First-principles data

| Compound | Symmetry | Functional | Result |
|---|---|---|---|
| LaAuBi₂ | No. 139 | r2SCAN+rVV10 | interband ε2 (0.5 eV) 50; interband ε2 (0.75 eV) 35; interband ε2 (1 eV) 21; interband ε2 (1.25 eV) 24; interband ε2 (1.5 eV) 26; interband ε2 (2 eV) 28 |
| Ag₂Au₃Ge | No. 65 | r2SCAN meta-GGA | interband ε2 (0.5 eV) 62; interband ε2 (0.75 eV) 53; interband ε2 (1 eV) 37; interband ε2 (1.25 eV) 29; interband ε2 (1.5 eV) 23; interband ε2 (2 eV) 14 |
| Nb₅N₆ | No. 193 | r2SCAN meta-GGA | interband ε2 (3 eV) 11; interband ε2 (5 eV) 10 |
| Sc₄Ni₃Ga | No. 166 | r2SCAN meta-GGA | interband ε2 (3 eV) 12; interband ε2 (5 eV) 9.7 |
| ZrCoSi2 | Immm | r2SCAN meta-GGA | interband ε2 (0.5 eV) 40; interband ε2 (0.75 eV) 33; interband ε2 (1 eV) 26; interband ε2 (1.25 eV) 21; interband ε2 (1.5 eV) 15; interband ε2 (2 eV) 19 |
| ScCu3 | Pmmn | r2SCAN meta-GGA | interband ε2 (3 eV) 12; interband ε2 (5 eV) 9.6 |
| MgPd₄Ag₄ | No. 139 | r2SCAN meta-GGA | interband ε2 (0.5 eV) 35; interband ε2 (0.75 eV) 14; interband ε2 (1 eV) 15; interband ε2 (1.25 eV) 15; interband ε2 (1.5 eV) 16; interband ε2 (2 eV) 13 |
| Sr₂Rh₂Si | No. 15 | r2SCAN meta-GGA | interband ε2 (0.5 eV) 41; interband ε2 (0.75 eV) 25; interband ε2 (1 eV) 22; interband ε2 (1.25 eV) 21; interband ε2 (1.5 eV) 17; interband ε2 (2 eV) 17 |
| Pd₅Sb | No. 12 | r2SCAN meta-GGA | interband ε2 (0.5 eV) 84; interband ε2 (0.75 eV) 60; interband ε2 (1 eV) 45; interband ε2 (1.25 eV) 37; interband ε2 (1.5 eV) 26; interband ε2 (2 eV) 17 |
| Fe2IrAl | F-43m | r2SCAN meta-GGA | interband ε2 (0.5 eV) 33; interband ε2 (0.75 eV) 23; interband ε2 (1 eV) 16; interband ε2 (1.25 eV) 16; interband ε2 (1.5 eV) 19; interband ε2 (2 eV) 29 |
| TiPdB | Cmcm | r2SCAN meta-GGA | interband ε2 (3 eV) 18; interband ε2 (5 eV) 10 |
| ordered Sr₂Sb₀.₅As₀.₅ | No. 123 | r2SCAN+rVV10 | interband ε2 (3 eV) 6.4; interband ε2 (5 eV) 5.3 |